Computed values

Crystal & Space group & System & Method & Remark & Result \\
\hline
Cu2SiS3 & Cmc21 & +1% uniaxial strain along [100] & DFT-r2SCAN & - & volume 17.5 Å³ per atom \\
BaCu$_{3}$Si & R3m & - & HSE12s & - & density of states within about 0.2 eV of the Fermi level 0.271 states/eV per atom \\
LiBiOSe & P4/nmm & ε$_{biax}$ = -0.75% in the (001) plane & DFT-r2SCAN & - & calculated band gap 1.66 eV \\
ScCuNiSn & F$\bar{4}$3m & - & MS2 & - & volume 15.3 Å³ per atom \\
BaCu$_{2}$ & P6/mmm & - & DFT-PBEsol & - & energy of formation 0.03 eV per atom \\
Rb$_{2}$NaIrCl$_{6}$ & Fm$\bar{3}$m & - & MACE-MPA-0+D3(BJ) (machine-learned potential) & - & shear modulus (Hill average) 14.05 GPa; Young's modulus (Hill average) 35.55 GPa; elastic constant C11 49.44 GPa; elastic constant C12 13.16 GPa; elastic constant C44 11.83 GPa; Poisson's ratio (Hill average) 0.265 \\
AlZn2KS4 & #121 & - & vdW-DF-cx & doubtful: it includes the strain energy of another functional's geometry & energy of formation -1.04 eV per atom \\
NaAlS$_{2}$ & I$\bar{4}$m2 & - & OFR2 & - & hole mass (harmonic mean over directions) 0.993 m_e \\